First-principles data

Task: estimate the DFT (r2SCAN) result for Mg5TaO3N3 (P1).
Answer: E_f -2.11 eV/atom

Task: estimate the PBEsol with the coupling to phonons result for BaSr2Au (R-3m).
Answer: electronic heat capacity coefficient γ_el 15.67 mJ/(mol K²)

Task: estimate the DFT (r2SCAN) result for Ca₂Mg₂O₁₂Sb₂W (C2/m, no. 12) (temperature: 300).
Answer: LTC in the direction of easiest heat flow at room temperature from the phonon Boltzmann equation at the r2SCAN level 8.50 W/m-K, minimum over directions of the r2SCAN lattice thermal conductivity (LTC) at room temperature 3.00 W/m-K, lattice thermal conductivity anisotropy κ_max/κ_min at room temperature (r2SCAN) 2.8, lattice contribution to the thermal conductivity at room temperature (directional average, single isotope per element, r2SCAN + BTE) 6.17 W/m-K, r2SCAN average phonon linewidth-to-frequency ratio at room temperature 1.9 % and relative coherence contribution to the lattice thermal conductivity at room temperature (BTE, r2SCAN) 7 %

Q: What does DFT (r2SCAN) give for C₂PaSm (R3̄m, no. 166)?
A: The calculated density is 9.72 g cm⁻³, the formation energy with respect to competing phases is -15 meV per atom and the D(E_F) is 0.27 per eV per atom.

Q: What does rev-vdW-DF2 give for KNaP₂Zn₂ (Pmma, no. 51)?
A: The calculated density is 3.16 g cm⁻³ and the formation energy with respect to competing phases is 17 meV per atom.

Task: estimate the DFT (r2SCAN) result for ClTeY (P2₁/m, no. 11).
Answer: electronic contribution to the dielectric constant 4.58

Q: What does r2SCAN, for the best-conducting or the mean polarisation give for Cu₃LiS₈ (C2/m, no. 12)?
A: The energy ħω_pl of the lowest plasma resonance (highest-conductivity or mean polarisation) is 2.17 eV.

Task: estimate the DFT (r2SCAN) result for C₄MoTi₃ (P4/mmm, no. 123).
Answer: calculated density 5.88 g cm⁻³, cohesive energy E_c 7.01 eV/atom and D(E_F) 0.40 per eV per atom

Q: What does r2SCAN+U+rVV10 give for Br₆CrMnRb₂ (I4/m, no. 87)?
A: The atomic volume is 29.8 A^3/atom.

Q: What does hybrid DFT (HSE06) give for B₂BaH₂O₄ (C2/m, no. 12)?
A: The calculated VBM–CBM gap is 3.95 eV.

Q: What does r2SCAN+rVV10 give for Ag₂AsS₄Tm (P1, no. 1)?
A: The calculated density is 5.92 g cm⁻³ and the formation energy with respect to competing phases is 22 meV per atom.

Task: estimate the r2SCAN+rVV10 result for CeCl₂F₆ (C2, no. 5).
Answer: formation energy with respect to competing phases 108 meV per atom

Q: What does DFT (r2SCAN) give for Ba₂F₄I₂O₂U (I4/mmm, no. 139)?
A: The magnetic moment per atom is 0.00 μB/atom.

Task: estimate the DFT (r2SCAN) result for copper tungsten selenide (Cu₂WSe₄) (I4̄2m, no. 121).
Answer: average effective mass of the heavier carrier 2.11 m_e

Q: What does DFT (r2SCAN) give for GeMoSi (P4/nmm, no. 129)?
A: The calculated density is 7.66 g cm⁻³, the cohesive energy E_c is 4.99 eV/atom and the D(E_F) is 0.076 per eV per atom.

Task: estimate the DFT (r2SCAN) result for Ba₄O₁₀Pb₃ (Cmce, no. 64).
Answer: total (electronic + ionic) dielectric constant 24.4

Task: estimate the DFT (PBEsol) result for Fe₂LaP₂ (I4/mmm, no. 139).
Answer: atomic volume 15.3 A^3/atom

Task: estimate the r2SCAN+rVV10, averaged at 300 K result for PRbZn (P4/nmm, no. 129).
Answer: avg. m_h* 0.50 m_e

Task: estimate the r2SCAN+rVV10 result for GaNaSSe (Ima2, no. 46).
Answer: calculated density 3.99 g cm⁻³, formation energy with respect to competing phases 24 meV per atom and cohesive energy E_c 3.53 eV/atom

Task: estimate the DFT (PBEsol) result for Ti2CS (P63/mmc).
Answer: electron-phonon resistivity at room temperature along the direction of highest conductivity 14.04 μΩ cm, ratio of the largest to the smallest principal resistivity 1.20 and 300 K nanowire resistivity for a square cross section 8 nm on a side 41.5 μΩ cm

Task: estimate the optB86b-vdW result for Sr2BN2Br (R-3m).
Answer: calculated density 3.79 g cm⁻³ and formation energy with respect to competing phases -31 meV per atom
In the lab, Sr2BN2Br (trigonal) shows a density of 3.77 g/cm³ (X-ray density).

Q: What does r2SCAN, of the electrons alone, at long wavelengths give for MoO₃·H₂O (Cmc2₁, no. 36)?
A: The birefringence Δn is 0.497 and the index of refraction is 2.069.

Q: What does hybrid DFT (HSE06) give for mercuric sulfate (HgSO₄) (Pmn2₁, no. 31) (remark: without LO-TO splitting)?
A: The highest Γ-point phonon frequency is 1165 cm^-1.

Q: What does the Bethe-Salpeter equation (on r2SCAN's bands, from G0W0's gap) give for CdF₁₂Ge₂K₂ (P4̄, no. 81) (gap: G0W0)?
A: The calculated lowest dipole-allowed excitonic transition energy (using the G_0W_0 gap) is 8.14 eV.

Task: estimate the hybrid DFT (HSE06) result for AgMgInCl6 (P312).
Answer: calculated VBM–CBM gap 3.65 eV

Q: What does r2SCAN+D4 give for copper(I) selenocyanate (CuSeCN) (P6₃mc, no. 186)?
A: The magnetic moment per atom is 0.00 μB/atom.

Q: What does hybrid DFT (HSE06) give for BeCu₂Se₄Si (I4̄2m, no. 121)?
A: The calculated VBM–CBM gap is 1.71 eV.

Q: What does r2SCAN+rVV10 give for I₂O₃Pb₄ (C222, no. 21)?
A: The total (electronic + ionic) dielectric constant is 32.9.

Task: estimate the DFT (r2SCAN) result for BBaIr (Cmce, no. 64).
Answer: calculated density 8.74 g cm⁻³, cohesive energy E_c 5.65 eV/atom and D(E_F) 0.342 per eV per atom

Task: estimate the r2SCAN+rVV10 with independent particles and r2SCAN+rVV10's gap result for LiIn2PS2 (I-4m2).
Answer: ion-clamped dielectric constant within the independent-particle approximation (IPA) 6.55 and variation of the optical absorption onset with polarisation 0.20 eV

Q: What does DFT (r2SCAN) give for Al₂B₆Lu (P6/mmm, no. 191)?
A: The calculated density is 5.87 g cm⁻³, the formation energy with respect to competing phases is 97 meV per atom, the cohesive energy E_c is 5.69 eV/atom and the D(E_F) is 0.15 per eV per atom.

Q: What does DFT-LDA give for AlBeRe₃Si₄ (Imm2, no. 44)?
A: The TDDFT absorption depth at 30.4 nm is 69.0 nm, the TDDFT absorption depth at 58.4 nm is 11.6 nm, the reflectance at a wavelength of 30.4 nm from time-dependent density functional theory is 0.34 % and the reflectance at a wavelength of 58.4 nm from time-dependent density functional theory is 42.4 %.